Simulation summary

GW (G0W0@PBE) run on SSe5Sn2Ti (space group P3m1), using the HfSn2SSe5 cell parameters finished: calculated Eg^dir = 1.500 eV
DFT-PBEsol run on LiLuCl4 (space group I41/a), +2.4% biaxial strain in the (100) plane finished: V/N = 21.7 Å3/atom
hybrid DFT (HSE06) run on AgGa5Ru4 (space group P4/mmm) (remark: doubtful: it includes the strain energy of another functional's geometry) finished: formation energy per atom = -0.38 eV per atom
hybrid DFT (HSE06) run on ordered Sc0.75Al0.25N (space group P2/m) finished: calculated electronic band gap = 1.28 eV
hybrid DFT (HSE06) run on PdPt5B2 (space group Immm), on the lattice of PdNi5B2 finished: density of states within about 0.2 eV of the Fermi energy = 0.294 states/eV per atom
DFT-PBEsol run on C14 Laves phase Re2U, +2% strain applied along the [0001] axis finished: density of states within about 0.4 eV of the Fermi energy = 1.737 states/eV per atom, applied uniaxial stress (σ > 0 for tension) = 3.591 GPa
DFT-PBEsol run on BaMnO4Sr (space group I4mm) finished: magnetic moment = 0.00 μB per atom
MACE-MPA-0 (machine-learned potential) run on Sn4Ti7 (space group R-3m) finished: modulus of rigidity (Hill average) = 25.61 GPa, Young's modulus (Voigt–Reuss–Hill average) = 70.97 GPa, c11 = 151.8 GPa, c12 = 83.52 GPa, c13 = 58.92 GPa, c33 = 228.8 GPa
SevenNet-l3i5 (machine-learned potential) run on CaOsPtSi2 (space group I-4m2) finished: V/N = 17.3 Å3/atom
DFT (LDA) run on CaCu2O3 (space group Pmmn), -1.5% strain applied along the [100] axis finished: density of states within about 0.4 eV of the Fermi energy = 0.287 states/eV per atom
DFT (r2SCAN) run on As2Ga3N2Sb (space group Pm) finished: average first-shell bond length around the Sb site = 2.200 Å
HSE06+D3 run on CS14 (space group R-3m) finished: softest optical mode frequency at q = 0 (negative if unstable) = 27.22 cm⁻¹